Calculations on the reaction O-Mn(C5H5)* + NH3 → O-Mn(NH2)* + CpH (co-reactant's ligand exchange; following O-H* + MnCp2 → O-Mn(C5H5)* + CpH; the grafted Mn is bonded to one O and one OH of the surface) on α-cristobalite SiO2(101) with 4.9 single silanols per nm² (1.63 nm² cell) with transition-state theory on rev-vdW-DF2//r²SCAN+rVV10 (remark: r2SCAN+rVV10 missed its lab check on barriers; the products lie above the transition state; the reference surface isn't in its lowest form) yield a log10 of the surface reaction rate constant in s⁻¹, starting from the adsorbed state, at 400 °C of 4.2. With transition-state theory on rev-vdW-DF2//r²SCAN+rVV10, we obtain for the etch step (*N)SiF3 + HF(g) + NH3(g) → *NH + NH3(g) + SiF4(g) (HF breaking the last Si-N back bond, with NH3 as the proton's relay; once the site has reacted with 2 HF; the site also has a dative bond to *NH2) on β-Si3N4(10-10) with 4.5 × 10¹⁴ NH2/cm² and 4.5 × 10¹⁴ NH/cm² (1.32 nm² cell) (remark: r2SCAN+rVV10 missed its lab check on barriers; the products lie above the transition state) a log10 k (k in s⁻¹, reaction from the adsorbed state, 25 °C) of -4.0, a log10 k (k in s⁻¹, reaction from the adsorbed state, 250 °C) of 2.8 and a log10 k (k in s⁻¹, reaction from the adsorbed state, 600 °C) of 6.4. With transition-state theory on r²SCAN+rVV10, we obtain for the reaction BCl* → B* + Cl* (decomposition of an adsorbed fragment; the group's Cl moves to a surface Ge atom that is two bonds from its site) bridging the two atoms of one dimer (Ge and Ge) on otherwise clean Ge(001)-2×1 (2.56 nm² cell) (remark: this method missed its lab check on barriers) a log10 of the rate coefficient for crossing the barrier, in s⁻¹, at 300 °C of 1.6, a log10 of the rate coefficient for crossing the barrier, in s⁻¹, at 400 °C of 3.3 and a log10 of the rate coefficient for crossing the barrier, in s⁻¹, at 500 °C of 4.5.